Calculated properties

r2SCAN+rVV10 predicts that TiN (100)/AlGaN₂ (010) [wurtzite (10-10)], coincidence cell 2 (remark: this method failed a lab check: work of separation) has an ideal work of separation (W_sep) of 1.50 J/m².
r²SCAN gives Cu2Mg3S4 [R-3m] a ρ of 3.69 g/cc, an energy relative to the most stable decomposition products of 36 meV atom⁻¹ and a crystal binding energy relative to isolated atoms of 3.91 eV atom⁻¹.
r2SCAN+rVV10 gives Sr₂Cd₂SbAsF₂ [R3m] a G-modulus of 27 GPa and a Young's modulus of elasticity of 69 GPa.
r2SCAN+rVV10 with HSE06 band edges gives Ag (100) on top of KMgF₃ (100) (remark: this method failed a lab check: a barrier's change between two metals on one substrate) a φBn of 3.97 eV and a φBp of 5.83 eV.
r2SCAN+rVV10 with HSE06 band edges gives the MgF₂ (100)/CaMg₂N₂ (0001) heterointerface a valence band offset ΔEv (positive if lower in the substrate) of -6.23 eV and a conduction band offset ΔEc (positive if lower in the substrate) of 0.0924 eV.
r²SCAN predicts that RhTi on amorphous ZrO2 (remark: a learned potential made the glass) has a Φm,vac (separated metal slab) of 3.79 eV and a work per unit area to separate the interface without relaxation of 3.14 J/m².
r2SCAN+rVV10 predicts that CoSn₂ (100)/ZnO (101̄0) has a minimum interfacial distance of 2.28 Å and an interfacial dipole of -0.138 eV.
r2SCAN+rVV10 gives TaN (101̄0) [P6̄m2]/Ti₅Si₃ (101̄0) an ideal work of separation (W_sep) of 3.89 J/m², a minimum interfacial distance of 1.93 Å and a Φ(film) − Φ(substrate) of 1.73 eV.
r²SCAN predicts that KLaO₂ [R3̄m] has a B0 of 71 GPa.
r2SCAN+rVV10 gives PrPt₂ (111)/Li₃Sb (111) a minimum interfacial distance of 2.44 Å and an interfacial dipole of 1.74 eV.
r2SCAN+rVV10 predicts that P42/mnm MgF2(100) on Pbcn MgTe2O5(010), fit 2 has an ideal work of separation (W_sep) of 0.497 J/m², a minimum interfacial distance of 1.99 Å and an interfacial dipole of 1.19 eV.
r2SCAN+rVV10 gives Ho (101̄1)/CaF₂ (111) (remark: this method failed a lab check: work of separation) an ideal work of separation (W_sep) of 0.880 J/m².
r²SCAN predicts that Ca4Ag4Bi2O9 [P-3] (no spin) has a formation energy from the elements of -1.67 eV atom⁻¹.
r2SCAN+rVV10 gives WSi₂ (101)/ZnGeP₂ (110) (remark: this method failed a lab check: work of separation) an ideal work of separation (W_sep) of 1.87 J/m².
r2SCAN+rVV10 with HSE06 band edges predicts that the CaCO₃ (101̄1)/BiNbO₄ (100) heterointerface has a valence band offset ΔEv (positive if lower in the substrate) of -0.103 eV and a conduction band offset ΔEc (positive if lower in the substrate) of 2.89 eV.
r²SCAN gives Zn₂Mn₃Cr₃VSbS₈ [P31m] a formation energy from the elements of -0.79 eV atom⁻¹.
r2SCAN+rVV10 predicts that the ThO₂ (110)/Ce (001) interface has an interfacial separation of 2.68 Å.
r2SCAN+rVV10 gives Pd₃S (110)/BaSrTi₂O₆ (100) [perovskite (110)] (remark: this method failed a lab check: work of separation) an ideal work of separation (W_sep) of 1.00 J/m².
r2SCAN+rVV10 predicts that Al (111)/Nb₃Te (110), coincidence cell 2 has an ideal work of separation (W_sep) of 4.43 J/m², a minimum interfacial distance of 2.65 Å and a Φ(film) − Φ(substrate) of 0.540 eV.
r²SCAN predicts that Zr₃Te [I4̄] has a total magnetic moment per atom of 0.00 μB per atom.
r²SCAN gives Ti₅B₆ [Cmmm] a volume of 10.0 Å3/atom.
r2SCAN+rVV10 with HSE06 band edges gives Fm-3m PbS(110) on I41/amd ScPO4(100) a valence band offset ΔEv (positive if lower in the substrate) of 3.70 eV and a conduction band offset ΔEc (positive if lower in the substrate) of -2.56 eV.
r2SCAN+rVV10 with HSE06 band edges predicts that VP (101̄0) on top of Si (100) (remark: this method failed a lab check: a barrier's change between two metals on one substrate) has a φBn of 0.699 eV and a φBp of 0.417 eV.
HSE06+SOC gives the junction between Ga₀.₂₅In₀.₇₅As and Al₀.₅₆₂₅In₀.₄₃₇₅As (substrate: AlAs₀.₂₅Sb₀.₇₅(001)) a conduction band offset ΔEc (positive if lower in the first layer) of 0.700 eV, a valence band offset ΔEv (positive if lower in the second layer) of 0.190 eV, a calculated Eg(first layer) of 0.319 eV and a calculated Eg(second layer) of 1.21 eV.
r2SCAN+rVV10 gives hexagonal GaN (101̄0)/MgSb₂O₆ (001) an ideal work of separation (W_sep) of 2.15 J/m², a minimum interfacial distance of 1.83 Å and an interfacial dipole of -0.787 eV.
r2SCAN+rVV10 with HSE06 band edges gives the CaSO₄ (100)/ZrGeO₄ (112) heterointerface, coincidence cell 2 a valence band offset ΔEv (positive if lower in the substrate) of -0.811 eV and a conduction band offset ΔEc (positive if lower in the substrate) of 1.58 eV.
r2SCAN+rVV10 with HSE06 band edges gives the rhombohedral LaAlO₃ (101̄4)/Sb₂S₃ (100) heterointerface a valence band offset ΔEv (positive if lower in the substrate) of -1.95 eV and a conduction band offset ΔEc (positive if lower in the substrate) of 1.51 eV.
r²SCAN gives Mn₂Fe₃Si [P4/nmm] a max. atomic moment of 3.21 μB, a saturation magnetization of 1.09 T and an unsigned degree of spin polarisation at EF of 0.00 %.
r²SCAN predicts that FeB-type ZrSi has a B0 of 149 GPa.
r2SCAN+rVV10 predicts that Pt (111)/PbTi₃O₇ (001) has a minimum interfacial distance of 2.01 Å and an interfacial dipole of 1.41 eV.
r2SCAN+rVV10 gives P63mc GaN(11-20) on I-4 ZnGa2S4(100) an ideal work of separation (W_sep) of 0.420 J/m², a minimum interfacial distance of 2.43 Å and an interfacial dipole of 0.801 eV.
r2SCAN+rVV10 predicts that ScGe (111)/Cu (100), coincidence cell 3 has an ideal work of separation (W_sep) of 2.41 J/m², a minimum interfacial distance of 2.32 Å and a Φ(film) − Φ(substrate) of -0.337 eV.